Calculated properties

| Crystal | Symmetry | Case | Theory | Result |
|---|---|---|---|---|
| TiHfCN | R3m | neutral N vacancy, 28-atom cell | optB88-vdW | DOS near EF (about ±0.4 eV) 0.276 states/eV per atom |
| Pt4Se3STe4 | - | sheet | GLLB-SC | hole effective mass (harmonic mean over directions) 0.755 m₀ |
| LiGaS2 | Pmn21 | (100)-oriented surface, t_film = 5.7 Å | GGA-PBEsol | ionization potential 6.14 eV |
| TaP4 | C2/c | (001)-oriented surface, t_film = 5.5 Å | MACE-MPA-0 (machine-learned potential) | surface formation energy 0.76 J m-2 |